Simulation summary

* Hf4Si5Ge3 (Cm): DFT (r2SCAN) Hf-site bond length averaged over the 10 nearest neighbours 2.819 Å